Simulation summary

Formula	Case	Method	Remark	Result
Si(100)-2×1 surface saturated with H–Si–Si–NH2 dimers, all oriented the same way within a row	N atom (bonded to 2 C and Zr; accepting an H bond from N; one of 4 alike) of intact adsorbed Zr(NMe2)4, coverage 0.85 × 10¹⁴ cm⁻²	PBEsol ΔSCF on r2SCAN+rVV10 geometries	not checked against measurements	N 1s core-level shift relative to N bonded to 2 C and Zr in gas-phase Zr(NMe2)4 -1.30 eV
orthorhombic-phase Hf0.5Zr0.5O2 with TiN(111) top and bottom electrodes and 5.6 O atoms added per nm²	N atom (bonded to 5 Ti at 2.05 to 2.16 Å and 1 La at 2.42 Å; bonded to the added La; 1.1 Å into the electrode from the electrode's outer plane that the polarization points towards) at La on Ti's site (0.3 Å outside the electrode's outer plane that the polarization points towards) in a stack	r2SCAN ΔSCF	atoms' shifts narrowly missed their lab check; one small model of the interface; the oxide has a head-to-head domain wall	XPS binding-energy shift of N 1s from the same atom's defect-free value -0.54 eV
Si4O5N2/Si(001) stack	N atom (bonded to 1 H at 1.03 Å and 3 Si at 1.79 to 1.90 Å; bonded to the added H; 0.5 Å into the amorphous Si4O5N2 from the interface) at a regular Si-Si bond with added 2 H (charge +2; 0.6 Å into the Si from the interface) in a stack	HSE06 ΔSCF	atoms' shifts narrowly missed their lab check; one small model of the interface	N 1s chemical shift from the average binding energy in the bulk-like region of the amorphous Si4O5N2 in the absence of the defect 2.09 eV
2H-AlN	Si-Y pair (SiAl–YAl), charge -1, atom: N with 1 Si at 1.80 Å, 2 Al at 1.84 to 1.85 Å and 1 Y at 2.25 Å, 1.8 Å from the defect	HSE06 ΔSCF on r2SCAN geometries	such values missed their lab check	ΔBE(N 1s) vs. defect-free bulk -1.12 eV